First-principles data

formula & symmetry & system & functional & remark & result \\
\hline
clean Si₀.₅Ge₀.₅(001)(2×1) & - & band of the antisymmetric deformation of SiH3 bonded to Si (2 modes per cell) at the reacting site after the step Si2H6(g) → Si2H5* + H* (at the two atoms of one dimer (bare Si and bare Si)), computational cell 2.5 nm² in area & rev-vdW-DF2 & the product may have lower forms & intensity-weighted mean harmonic frequency 898 1/cm \\
amorphous In-Zn oxide (In:Zn = 1:2) & - & Zn atom (bonded to 4 O; 2.53 Å from the defect) at an O vacancy (charge +2; the missing O was bonded to 5 Zn; nearest metals Zn at 2.0 Å, Zn at 2.1 Å, Zn at 2.1 Å, Zn at 2.5 Å and Zn at 2.5 Å) & r2SCAN meta-GGA & not checked against measurements; a learned potential made the glass; includes a lasting rearrangement of the glass; without the cell's charged background, about 0.2 eV higher per unit of positive charge; with the core hole its sign may differ & initial-state Zn 1s binding energy relative to the average for zinc in the defect-free film 0.52 eV; defect-induced initial-state shift in the Zn 1s binding energy of the same atom 0.23 eV \\
m-ZrO₂ & - & Hf_Zr–Oᵢ center, charge +2, atom: O with 2 O at 1.47 to 1.50 Å and 2 Zr at 2.29 to 2.60 Å, part of the defect & r2SCAN meta-GGA & - & ground-state q_Bader(O) -0.16 e \\
O vacancy with 2 added H near the a-HfO₂/a-SiO₂ interface (model 2) & - & 1.0 Å into the a-HfO₂ from interface 1 & HSE06 hybrid DFT & one site in one model; a metastable level; the passivant doesn't stay bonded at the defect; this method missed its lab check & Et − Ev (+3/+2), a-HfO₂ 1.46 eV \\
atomic O adsorbed on Ir(211) precovered with 1.6 (EtCp) per nm² & - & 1.82 nm² cell & rev-vdW-DF2 & this method missed its lab check on clean surfaces; the clean surface's cell may differ in width & change in adsorbate binding energy from the clean surface (positive = weakened, negative = strengthened) -0.06 eV \\
silicon-rich hydrogenated amorphous silicon nitride (SiN:H) with 13% H (modelled as Si52N56H16) & - & reaction Si-Si + NH3 → Si-NH2 + H-Si of one molecule with one Si-Si bond, at one 2.37 Å bond picked for a low product, with the attacked Si bonded to 3 N and 1 Si, and the leaving Si to 3 N and 1 Si at angles of 98°, 98° and 117° to the bond & PBE0-D3(BJ) on r2SCAN+rVV10 geometries & barely checked against measurements; the glass is a bond-switching model; other bonds change too; probably about 0.2 eV too low, to judge by coupled cluster on molecules; includes the molecule's move from another atom, where it may react more easily & activation energy relative to the molecule's lowest-energy state next to the bond 1.96 eV \\
In-Ga-Zn oxide (amorphous, 3:2:1 metal atomic ratio) & - & O atom (bonded to 1 In and 2 Ga at 1.85 to 2.17 Å), pristine structure from quench run 7 & HSE06 on r2SCAN geometries & such values missed their lab check; a learned potential made the glass & ¹⁷O QCC (C_Q) 5.57 MHz \\
aqueous cleavage of the Si-O bond of Si(OH)2-O in the ring Si(OH)2O(SiH2O) (a cluster model of strained SiO2) by F⁻ with NH4⁺ & - & 3 additional explicit water molecules, 1 M preassociated etchant, associative pathway & B3LYP-D4/C-PCM & this method missed its lab check & free-energy increase ΔG at 25 °C between the two states identified by ωB97M-V as setting the barrier 18.8 kJ/mol \\
AlSb (F-43m) with a substitutional carbon concentration of 1.1×10²¹ cm⁻³ (6.25% of the antimony sublattice) & - & neutral dopant repeated periodically, cell clamped at the dopant-free r2SCAN+rVV10 lattice, SO coupling ignored & r2SCAN meta-GGA & not checked against measurements & valence band maximum relative to the Fermi level in the undoped crystal with the same hole density and a uniform neutralising background 0.271 eV \\
hydroxylated anatase TiO₂(001) at a terminal OH coverage of 4.7 nm⁻² & - & I atom (in HI2OTi; bonded to Ti; accepting an H bond from O; one of 2 alike) of the adsorbed product of the step O-TiI3* + H2O → O-TiI2(OH)* + HI (earlier: TiI4 binds at O-H and loses I as HI), adsorbed at a surface density of 0.78 × 10¹⁴ per cm² & HSE06 ΔSCF on r2SCAN+rVV10 geometries & its lab check passed, but had no case like this; the real surface's full reconstruction is left out; the product may have lower forms & I 3d5/2 core ionization energy (relative to the vacuum level of the surface with no adsorbate, calibrated using one experimental peak) 624.62 eV \\
NH₂-terminated α-cristobalite SiO₂(101) at 4.9 NH₂ nm⁻² & - & etch step (*O)3Si(OH) + H2O(g) → (*O)2Si(OH)2 + *OH (H2O breaking the Si-O back bond), simulation box with 1.63 nm² in-plane area & RPBE//r2SCAN+rVV10 & r2SCAN+rVV10 missed its lab check on barriers; a higher saddle may lie on the way; the surface is metastable, as it has a lower form & activation energy Ea with respect to the adsorbed reactant state 1.92 eV; transition state energy ETS referenced to the free reactants 1.67 eV; backward activation energy Ea,b 1.26 eV \\
GaAl3P4 & P-43m & Rh on Ga's site, an ordered alloy & r2SCAN meta-GGA & - & nearest-neighbour distance dNN of Rh (neighbour: P), charge +2 2.29 Å; magnitude of the Rh displacement from its lattice site for defect charge +2 0.02 Å; nearest-neighbour distance dNN of Rh (neighbour: P), charge +1 2.30 Å; magnitude of the Rh displacement from its lattice site for defect charge +1 0.07 Å; nearest-neighbour distance dNN of Rh (neighbour: P), charge -1 2.36 Å; magnitude of the Rh displacement from its lattice site for defect charge -1 0.00 Å \\
non-crystalline In-Ga oxide of metal composition In:Ga = 1:2 & - & O atom (bonded to 3 Ga at 1.80 to 2.00 Å), pristine structure from quench run 4 & r2SCAN meta-GGA & such values missed their lab check; a learned potential made the glass & ¹⁷O QCC (C_Q) 5.73 MHz; asymmetry ηQ of the quadrupole coupling tensor 0.53 \\
Ta substituting for Si at the Σ5 (310)[001] symmetric tilt grain boundary in fluorite CoSi2 & - & 1.12 solute atoms per nm² & LAK + Landauer transport & the same calculation in r2SCAN missed its lab check on pure metals' clean boundaries; a lower structure may exist; may not be converged & ΔγGB (specific resistance change from the clean GB) 0.14 fΩ m²; areal resistance 2.61 fΩ m²; mean electron reflection probability 67.3 %; G/A (Landauer) 0.2575 ×10¹⁵ S/m² \\
m-HfO₂ & - & Y_Hf–V_O center, lowest-energy configuration for each charge state & HSE06 hybrid DFT & not checked against measurements & lowest principal value of the defect elastic dipole, q = +1, Fermi energy at the valence-band maximum (expansion positive) 4.5 eV; intermediate principal component of the defect elastic dipole in charge state +1, Fermi energy at the valence-band maximum, positive for a defect that expands the host 8.1 eV; maximum principal elastic dipole, charge +1, EF − E_VBM = 0 (positive for expansion) 8.3 eV \\
V at the Cu/TaN coincidence phase boundary, (111) plane of Cu against the Ta-terminated (0001) plane of WC-type TaN & - & most stable interstitial site that displaces no host atom, one solute atom per 0.66 nm², matched at 4:3 surface cells, rotated by 30°, TaN strained by -0.6% and -0.6% & r2SCAN meta-GGA & not checked against measurements; an idealized interface, with no sites tried inside the TaN & segregation energy ΔE_seg from a bulk Cu substitutional site (negative if bound) 0.83 eV \\
CHCHCH surface species on a NiAl(100) slab with aluminum termination & - & - & rev-vdW-DF2 & - & net adsorbate charge (Bader partitioning of the electron density) -2.25 e; ΔWF on adsorption, 1.0 nm² per adsorbate -0.28 eV; top harmonic vibrational frequency of the adsorbed species 2989 1/cm \\
aqueous [Ti(H2PO4)2(OH)3(H2O)]⁻ & - & octahedral, singlet, ligand bound by 2 phosphoryl O, protonated at phosphoryl O ×4; ligand, in any protonation state: phosphate & B3LYP-D4/C-PCM with 12 explicit outer waters & - & mean Ti–O_phosphoryl distance 2.058 Å; average Ti–O(hydroxide) bond length 1.870 Å; d_avg(Ti–OH₂) 2.137 Å; number of solute–H···OH₂ hydrogen bonds to the outer waters 6; count of accepted hydrogen bonds from outer-sphere water 9 \\
amorphous Ga-Zn oxide (Ga:Zn = 1:2) & - & O atom (bonded to 2 Ga and 2 Zn at 1.86 to 2.24 Å), defect-free, quenched sample 4 & HSE06 on r2SCAN geometries & such values missed their lab check; a learned potential made the glass & ¹⁷O QCC (C_Q) -3.73 MHz \\
non-crystalline In-Zn oxide of metal composition In:Zn = 2:1 & - & O atom (bonded to 4 In at 2.08 to 2.23 Å), pristine structure from quench run 4 & HSE06 on r2SCAN geometries & such values missed their lab check; a learned potential made the glass & ¹⁷O QCC (C_Q) 1.66 MHz \\
Ru(0001) (clean surface) & - & surface Ru atom (bonded to H and 9 Ru; level with the adsorbate-free surface's top heavy atom) beside intact adsorbed 2,2,6,6-tetramethyl-3,5-heptanedione (enol), adsorbed at a surface density of 0.63 × 10¹⁴ per cm² & r2SCAN on r2SCAN+rVV10 geometries & - & Bader atomic charge q(Ru) in the electronic ground state 0.02 e; atoms-in-molecules (AIM) charge on Ru with the core vacancy present and its charge counted -0.26 e \\
HfO₂:(Y,P) in the polar Pca2₁ phase, on 6.25% and 6.25% of cation sites respectively & - & fully relaxed Hf₂₈Y₂P₂O₆₄ supercell, one special quasi-random structure & r2SCAN meta-GGA & - & ⟨ε^S⟩, static relative permittivity 26.0; long-axis (a) static dielectric constant, strain-clamped 20.3; εb at fixed strain (static) 26.1; εcc(0) at fixed strain, c being the polar axis 31.6 \\
threefold-coordinated As atom (two Ga neighbors, one Al neighbor, one dangling bond) near the Al₂O₃/As-terminated GaAs(001) interface & - & 1.0 Å into the GaAs from interface 2, the lower As-terminated (001) face of GaAs against Al2O3, total charge 0, reaction: As-H + H′2 → As-H′ + HH′ & r2SCAN+rVV10 + transition-state theory with a kT/h prefactor & one path at one site in one model; not checked against measurements & log10 of the forward rate constant (s⁻¹) from the ZPE-corrected barrier at 125 °C -6.4; log10 of the forward rate constant (s⁻¹) from the ZPE-corrected barrier at 400 °C 1.7; common logarithm of the zero-point-corrected back-reaction rate in s⁻¹ at 125 °C -8.4; common logarithm of the zero-point-corrected back-reaction rate in s⁻¹ at 400 °C 0.5 \\
GaAs & - & Ta_Ga center, total magnetic moment 1 μB for q = +1 and 2 μB for q = 0 & HISS & such barriers missed their lab check, and real ones can be far lower & classical electron trapping barrier from configuration-coordinate potential energy curves, defect charge +1 before capture 2.33 eV; Marcus barrier for conduction-band electron capture by the +1 charge state 2.27 eV; classical barrier for hole capture at charge state 0 (configuration-coordinate diagram) 0.67 eV; Marcus hole-capture barrier, q = 0 0.63 eV \\
bare InN(0001̄)-2×2 surface with In adatoms & - & reaction Al(CH3)3(g) → Al(CH3)2* + CH3* (dissociative adsorption; Al(CH3)2 goes to the N rest atom and CH3 to the In adatom) at an adatom and the nearest rest atom (bare In and bare N), slab model with a 1.30 nm² lateral cell & HSE06-D3(BJ)//r2SCAN+rVV10 & r2SCAN+rVV10 missed its lab check on barriers & energy barrier measured from the adsorbed state 0.01 eV; relative energy of the transition state (zero = separated reactants) -3.28 eV; ΔE‡_rev 0.76 eV \\
gaseous Si(NMe2)2(NEtMe) & - & name: bis(dimethylamido)(ethylmethylamido)silicon & binary-encounter-Bethe (BEB) theory on G0W0 levels//ωB97X-D3(BJ) & not checked against measurements & peak position of the electron-impact ionization cross section 72 eV \\
Sn_Ga near the a-Al₂O₃/a-InGaZnO₄ interface & - & a-InGaZnO₄ side, 0.4 Å from interface 2, site with 5 O nearest neighbors & HSE06 hybrid DFT & one site in one model; shallow levels aren't counted & equilibrium charge state over the entire bandgap of amorphous InGaZnO₄ 1 e \\
the reaction Mo(Cp)* + H* → Mo* + CpH* on Mo/N-terminated β-Mo2N(001) & - & - & harmonic transition-state theory on r2SCAN+rVV10//rev-vdW-DF2 & the same calculation in rev-vdW-DF2 missed its lab check on barriers; only an estimate, as no saddle converged & log10(k_rev/s⁻¹) at 300 °C, per site at unit coverages 7.1 \\
interstitial chlorine just below the silicon-terminated (011) surface of IrSi & - & axis order b < a < c, 1.3 nm⁻² of Cl, most stable site (depth ≤ 2.15 Å) & r2SCAN+rVV10 on rescaled rev-vdW-DF2 geometries & the same calculation in rev-vdW-DF2 missed its lab check on pure metals; a host atom moved far off its site; metastable, as a structure with a displaced host atom lies over 1 eV lower & energy of absorption per Cl atom from HCl gas, releasing ½ H₂ gas (negative for exothermic uptake) 5.50 eV; energy relative to the Cl adatom 6.98 eV \\
diamond cubic Si & Fd-3m & Au on Si's site next to interstitial Fe, charge +1, spin 1, about Cs symmetry, nucleus: Fe with 9 Si at 2.42 to 2.86 Å and 1 Au at 2.59 Å, part of the defect and with the most spin & PBEsol on HSE06 geometries & another electronic state than HSE06's; may be spin-contaminated & Voronoi spin population of the atom 1.884 electrons \\
SiC & P6₃mc, No. 186 & 6H, (101̄0)[1̄21̄0] shear, all other stress components relaxed & HSE06 on r2SCAN geometries & the same calculation in r2SCAN missed its lab check & estimated ideal shear strength (ISS) at the peak strain from r2SCAN 38.1 GPa \\
amorphous In-Zn oxide (In:Zn = 1:5) & - & Zn atom (bonded to 4 O; 1.70 Å from the defect) at an O vacancy (charge +2; the missing O was bonded to 4 Zn; nearest metals Zn at 1.7 Å, Zn at 2.4 Å, Zn at 2.7 Å, Zn at 2.9 Å and In at 3.1 Å) & r2SCAN meta-GGA & such values missed their lab check; a learned potential made the glass; includes a lasting rearrangement of the glass & QCC C_Q for Zn-67 41.8 MHz; asymmetry ηQ of the quadrupole coupling tensor 0.75 \\